Computed values

| Formula | System | Functional | Remark | Surface formation energy (mean of both faces) [J/m2] | Energy with respect to the bulk monoclinic (P21/c) phase [meV per cation] | Relative energy of the parent bulk polymorph, referenced to bulk monoclinic P21/c [meV per cation] | Unsigned vacuum potential jump ΔV_vac between opposite faces [eV] |
|---|---|---|---|---|---|---|---|
| T-phase (P42/nmc) HfO2 (100) film with 16 layers of metal ions and vacuum on both sides | indexed with a = 3.6 Å, b = 3.6 Å, c = 5.2 Å, no adsorbates | r2SCAN+rVV10 | not checked against measurements | 1.7 | 375.9 | 127.8 | 0.00 |